DFT results

Ca2Co3Zn (R-3m) by DFT-r2SCAN → atomic volume 17 Å³/atom
Ir6Zn3ZrAl2 intermetallic (Immm), (100) in-plane biaxial strain of -0.75% by DFT-HSE06 → calculated band gap 0.0 eV
LaAuGa6 intermetallic (P4/mmm) by DFT-PBEsol → C33 143.0 GPa, C44 48.31 GPa, polycrystalline Poisson's ratio ν (Hill average) 0.296, isotropic aggregate VP 4.114 km s⁻¹, aggregate shear-wave velocity VS 2.214 km s⁻¹, Debye temperature derived from elastic moduli 274.3 K
In2Al4P5As (P3m1) by PBEsol+D3(BJ) (remark: doubtful: it includes the strain energy of another functional's geometry) → E_form -0.4 eV atom⁻¹